Simulation summary

Crystal & Space group & Case & Functional & Remark & Result \\
\hline
tetragonal Mg-Hf-In compound Mg$_2$HfIn & P4/mmm & Ga at the In position, 1 in 8 & r2SCAN & - & N(E) within ~0.4 eV of E$_F$ 0.413 states/eV per atom \\
monoclinic ordered PtS$_{1.5}$Te$_{0.5}$ & Pm & - & revTPSS & - & N(E) within ~0.4 eV of E$_F$ 0.191 states/eV per atom \\
Fe4Pt3Pd & P4/mmm & neutral Fe vacancy, 32-atom cell & TASK & - & N(E) within ~0.4 eV of E$_F$ 0.585 states/eV per atom; spin polarisation near the Fermi level -57.90 %; total magnetization of the cell 54.65 μB; highest spin moment of any atom 3.418 μB \\
cubic U-Ni-In compound UNi$_4$In & F$\bar{4}$3m & Cd at the In position, 1 in 4 & HSE06 & doubtful: the cells may be in different spin or electronic states, so their differences needn't come from the stated change & N(E) within ~0.4 eV of E$_F$ 0.452 states/eV per atom; spin polarisation near the Fermi level -12.44 %; total magnetization of the cell 11.36 μB; highest spin moment of any atom 0.964 μB \\
YScIr & P31m & La substituting for Y, 1 in 9 & HSE06 & - & N(E) within ~0.4 eV of E$_F$ 0.800 states/eV per atom \\
orthorhombic Ti-Nb-Mo compound TiNbMo$_{14}$ & Cmmm & - & r²SCAN-L & - & N(E) within ~0.4 eV of E$_F$ 0.572 states/eV per atom \\
AlB2-type TaB$_2$ & P6/mmm & - & HSE06 & - & N(E) within ~0.4 eV of E$_F$ 0.276 states/eV per atom \\
tetragonal Ni-Au-In compound NiAuIn$_4$ & P4/mmm & neutral vacancy on the Ni sublattice, 24-atom cell & AM05 & - & N(E) within ~0.4 eV of E$_F$ 0.417 states/eV per atom \\
trigonal ordered Hf$_{0.8}$Zr$_{0.2}$Se$_{1.2}$Te$_{0.8}$ & P3m1 & neutral interstitial O atom, 45-atom cell & r²SCAN+D3(BJ)-ATM & - & N(E) within ~0.4 eV of E$_F$ 0.163 states/eV per atom \\
orthorhombic Co-Ga-Al compound Co$_6$Ga$_5$Al & Cmmm & neutral vacancy on the Ga sublattice (site 2 of 3), 36-atom cell & LDA & - & N(E) within ~0.4 eV of E$_F$ 0.532 states/eV per atom \\
triclinic In$_4$Ga$_2$N$_5$As & P1 & neutral vacancy on the N sublattice (site 4 of 5), 24-atom cell & r2SCAN & - & N(E) within ~0.4 eV of E$_F$ 0.172 states/eV per atom \\
tetragonal Mg-La-Ag compound Mg$_3$La$_4$Ag & P4/mmm & Pd at the Ag position, 1 in 4 & r²SCAN+SOC & - & N(E) within ~0.4 eV of E$_F$ 0.945 states/eV per atom \\
rhombohedral potassium hafnium telluride KHfTe$_2$ & R3m & - & BEEF-vdW & - & N(E) within ~0.4 eV of E$_F$ 0.504 states/eV per atom \\
trigonal NbSnS$_2$Se$_2$ & P$\bar{3}$m1 & Sb at the Sn position, 1 in 4 & HSE06+D3(BJ) & - & N(E) within ~0.4 eV of E$_F$ 0.307 states/eV per atom \\
Ba2AgZn7 & P-4m2 & - & HSE06 & - & N(E) within ~0.4 eV of E$_F$ 0.548 states/eV per atom \\
La2PtAl3 & R-3m & Sn substituting for Al, 1 in 12 & TM & - & N(E) within ~0.4 eV of E$_F$ 0.599 states/eV per atom \\